Computed values

| Crystal | Symmetry | System | Method | Result |
|---|---|---|---|---|
| Ta$_{2}$Nb$_{3}$Mo$_{2}$ | R$\bar{3}$m, No. 166 | - | r2SCAN meta-GGA | bulk elastic modulus 207 GPa |
| LaAg2Br5 | C2/c | - | r2SCAN+rVV10 | volume 30.4 A^3/atom |
| Sc3BiAsO | P21/m | - | r2SCAN meta-GGA | volume 22.0 A^3/atom |
| C16H19NO4 | P21 | - | r2SCAN+rVV10 | volume 8.9 A^3/atom |
| PbRuCl$_{6}$ | C2/m, No. 12 | 99Ru nuclear gamma resonance (NGR) spectrum | r2SCAN+rVV10 | ruthenium isomer shift referenced to metallic ruthenium -0.39 mm/s; quadrupole coupling eQV_zz at the Ru site 1.21 mm/s; principal EFG component V$_{zz}$ at the Ru site 15.7 ×10²¹ V/m²; asymmetry parameter of the electric field gradient at Ru 0.87 |
| C$_{4}$H$_{6}$S$_{4}$ | P2$_{1}$/c, No. 14 | - | r2SCAN+rVV10 | first-order pressure coefficient of the electronic gap -112 meV/GPa; calculated slope of E$_{g}$ versus the natural logarithm of volume 1.41 eV; calculated volume deformation potential of the minimum direct band gap 0.97 eV; hydrostatic bulk modulus 12.6 GPa |
| Y5Al4 | P21/c | - | r2SCAN meta-GGA | mean net atomic charge of Y from Bader analysis 1.47 e; mean net atomic charge of Al from Bader analysis -1.83 e |
| La2Ir4CuSi3 | P-4m2 | - | r2SCAN meta-GGA | interband part of Im ε(ω) at a photon energy of 0.5 eV 41; interband part of Im ε(ω) at a photon energy of 0.75 eV 33; interband part of Im ε(ω) at a photon energy of 1 eV 32; interband part of Im ε(ω) at a photon energy of 1.25 eV 22; interband part of Im ε(ω) at a photon energy of 1.5 eV 25; interband part of Im ε(ω) at a photon energy of 2 eV 20 |
| V$_{12}$Ge$_{3}$Sb | Pmmm, No. 47 | - | r2SCAN meta-GGA | Sb 5s orbital occupancy per atom 1.4; E$_{F}$-referenced center of mass of the occupied Sb 5s partial DOS -10.99 eV; Sb 5p orbital occupancy per atom 3.7; E$_{F}$-referenced center of mass of the occupied Sb 5p partial DOS -4.50 eV |
| C$_{4}$H$_{4}$O$_{3}$N$_{2}$ | P$\bar{1}$, No. 2 | - | r2SCAN+rVV10 | mean net atomic charge of C from Bader analysis 1.13 e; mean net atomic charge of H from Bader analysis 0.47 e; mean net atomic charge of O from Bader analysis -1.24 e; mean net atomic charge of N from Bader analysis -1.35 e |
| Al$_{2}$MoO$_{4}$(SeO$_{3}$)$_{2}$ | Pnma, No. 62 | - | HSE06 hybrid DFT | calculated E$_{g}$^dir 5.00 eV; calculated electronic band gap E$_{g}$ with SOC included 5.00 eV |
| La4CoIr | Cmmm | - | r2SCAN meta-GGA | ρλ product along the least favorable axis 29.2 ×10⁻¹⁶ Ω m² |
| Fr$_{2}$Cu$_{3}$ZrF$_{12}$ | R$\bar{3}$m, No. 166 | - | r2SCAN meta-GGA | electron effective mass m$_{n}$* (density of states) 3.9 m_e; effective density of states at the conduction band edge at room temperature 1.9e+20 per cm³; energy of the next same-spin conduction band above the lowest conduction band 0.75 eV; absolute energy difference between the majority- and minority-spin conduction band edges 0.49 eV; hole eff. mass 12 m_e; effective hole mass for density of states calculations 7.5 m_e |
| CaPd$_{3}$Sn | Cmcm, No. 63 | - | r2SCAN meta-GGA | real part of the relative permittivity at 633 nm -6.3; ε″(633 nm) 14 |
| Cr23C6-type Fe$_{23}$B$_{6}$ | - | - | r2SCAN meta-GGA | magnetic moment on the boron atom -0.22 Bohr magnetons |
| MnNi$_{2}$Rh | P4/mmm, No. 123 | - | r2SCAN meta-GGA | Mn 3d orbital occupancy per atom 5.6; E$_{F}$-referenced center of mass of the occupied Mn 3d partial DOS -2.53 eV; Ni 3d orbital occupancy per atom 8.8; E$_{F}$-referenced center of mass of the occupied Ni 3d partial DOS -1.91 eV; Rh 4d orbital occupancy per atom 8.4; E$_{F}$-referenced center of mass of the occupied Rh 4d partial DOS -2.74 eV |